Simulation summary

We ran r²SCAN on Sr$_3$Pt$_2$Cu(201) (space group Pnma, orthorhombic) and found that its surface energy γ is 0.70 J/m².
When MgCdSiS$_4$(110) (space group I$\bar{4}$, tetragonal) (alternative termination) is calculated with r2SCAN+rVV10 (remark: may be polar), the surface energy γ is 1.15 J/m².
We ran r²SCAN on Zn$_3$BeO$_4$(210) (space group Pmn2$_1$, orthorhombic) and found that its surface energy γ is 1.15 J/m².
When Li$_{16}$Zn$_8$Al$_{16}$Se$_{37}$S$_2$(010) (space group P1, triclinic) is calculated with r2SCAN+rVV10, the surface energy γ is 0.64 J/m².
We ran r2SCAN+rVV10 on CsWS$_3$(010) (space group Immm, orthorhombic) and found that its surface energy γ is 0.23 J/m².
When the (10-17) surface of SrYScHf2N5 (space group R3m) is calculated with r²SCAN, the surface energy γ is 1.45 J/m².
We ran r²SCAN on the (102) surface of Be4GeN4 (space group P42/nmc) and found that its surface energy γ is 2.06 J/m².
We ran r2SCAN+rVV10 on the (001) surface of Li3B2N2 (space group Immm) and found that its surface energy γ is 0.64 J/m².